Simulation summary

[r2SCAN+SOC] MoW3 (#65): average volume per atom = 15.9 Å³/atom
[LDA] MoWSSe3 (#156), neutral Mo interstitial (Mo_i), 24-atom supercell: theoretical largest energy gap near the Fermi level = 0.218 eV, theoretical energy of the lowest unoccupied state relative to the highest occupied state = 0.000 eV
[LDA] La3Sc, (0001) film, about 8 Å thick, with Lu for the outermost La (remark: doubtful): density of states within about 0.2 eV of the Fermi energy = 2.047 states/eV per atom
[PBEsol] Ga3AsSb2 (#156), neutral Ga interstitial (Ga_i), 24-atom cell, chemical potentials of the pure elements: defect formation enthalpy ΔHf = 1.55 eV
[PBEsol] NbTaC (#156), (11-20) face, 7.8 Å thick film: surface energy = 3.54 J/m²
[RPBE] TiAs (#194), Ta atom occupying a Ti lattice site (Ta_Ti), substituted fraction x = 1/16 (remark: doubtful: it includes the strain energy of another functional's geometry): ΔE_sub = 1.26 eV
[PBE] TiB (Pnma), Hf substituting for Ti, 1 in 16: density of states within about 0.4 eV of the Fermi energy = 0.542 states/eV per atom
[PBEsol] InSc3YN5 (#160), neutral Y antisite on the Sc site (Y_Sc) (site 2 of 3), 30-atom cell, chemical potentials of the pure elements: defect formation enthalpy ΔHf = 0.52 eV
[PW91] SnGe2SeTe2 (P3m1), (11-20) surface, 6.3 Å film (remark: doubtful: it includes the strain energy of another functional's geometry): surface energy = 0.32 J/m²
[LDA] SnPt2S2Se4 (C2) (remark: doubtful: it includes the strain energy of another functional's geometry): formation energy per atom = -0.44 eV per atom
[HSE06] NbCuCs2Se4 (#70), (100) face, 5.7 Å thick film: theoretical smallest direct gap = 1.226 eV
[PBE] CdMgS2 (#156): a-axis lattice constant = 4.123 Å, lattice constant c = 6.674 Å
[AM05] HfOs (R-3m), Nb substituting for Hf, under +2% of biaxial strain in the (111) plane, 1 in 16: density of states within about 0.4 eV of the Fermi energy = 0.221 states/eV per atom
[PBE] Cd4Te3Se (P63mc): average volume per atom = 34.6 Å³/atom
[PBEsol] ZnBaAsF (#129), O atom occupying a F lattice site (O_F), O doping level: 12.5%: a-axis lattice constant = 4.184 Å, lattice constant c = 9.608 Å, avg. dopant–NN distance (4 neighbors) = 2.480 Å, volume change per atom = 0.988 %
[LDA] IrSr3LiO6 (#167) (remark: doubtful: it includes the strain energy of another functional's geometry): formation energy per atom = -2.60 eV per atom
[r2SCAN] FeSi-type AlPt, (110) face, 10.3 Å thick film: WF = 4.64 eV
[MACE-MPA-0 (machine-learned potential)] Y2ScInN4 (P2/m), Zr substituting for Y (site 1 of 2), 1 in 8: ΔE_sub = 0.08 eV
[r2SCAN] WSSe (#187), neutral W vacancy (V_W) (next to 6 S), 24-atom supercell (remark: doubtful: the moment doesn't fit the electron count, so bands are partly filled on this k-mesh): theoretical energy of the lowest unoccupied state relative to the highest occupied state = 0.000 eV
[r2SCAN+rVV10] cubic Cs3AlF6 (Fm-3m), (110) surface, 6.5 Å film: conduction band minimum below the vacuum level = 0.91 eV
[r2SCAN] W3NbTeS3Se4, atomically thin sheet: formation energy per atom = -0.71 eV per atom
[PBE] WGeSi (#107), neutral Si vacancy (V_Si), 27-atom cell, chemical potentials of the pure elements: defect formation enthalpy ΔHf = 1.65 eV
[PET-OMAD-S (machine-learned potential)] Mo3TaTi2 (#65), (010) face, 4.6 Å thick film: surface energy = 2.34 J/m²
[PBEsol] TiAl (C2/m), Nb substituting for Ti, 1 in 18: ΔE_sub = 0.37 eV